MACE-MPA-0 (machine-learned potential) gives ordered Si0.5Ge0.5S2 (space group P21, monoclinic) a lowest optical phonon frequency at Γ (imaginary shown as negative) of 49.92 cm-1.

PBEsol gives ordered Ga0.2Al0.8As (space group R3m, rhombohedral) (at the lattice parameters of GaAl4P5) a lowest optical phonon frequency at Γ (imaginary shown as negative) of 41.46 cm-1, an average high-frequency dielectric constant of 9.570 and a polarization-averaged long-wavelength refractive index of 3.094.

PBEsol predicts that Ta2MoCd (space group Fm-3m, cubic) has a lowest optical phonon frequency at Γ (imaginary shown as negative) of 114.0 cm-1.

PBEsol predicts that tetragonal HfO2 has a lowest optical phonon frequency at Γ (imaginary shown as negative) of 92.94 cm-1.

SevenNet-l3i5 (machine-learned potential) predicts that SiZrO4 (space group Cmmm, orthorhombic) has a lowest optical phonon frequency at Γ (imaginary shown as negative) of 157.7 cm-1.

PET-OMat-S+D3(BJ) (machine-learned potential) predicts that BiSbSTe2 (space group R3m) has a lowest optical phonon frequency at Γ (imaginary shown as negative) of 48.28 cm-1.

PBEsol predicts that InGaAsSb (space group P3m1) has a lowest optical phonon frequency at Γ (imaginary shown as negative) of 37.94 cm-1.

PBEsol gives Li2SrSnS4 (space group I-42m, tetragonal) (external pressure of 3 GPa) a lowest optical phonon frequency at Γ (imaginary shown as negative) of 98.08 cm-1, an average high-frequency dielectric constant of 5.636, a polarization-averaged long-wavelength refractive index of 2.374 and a Δn (ne − no) of -0.057.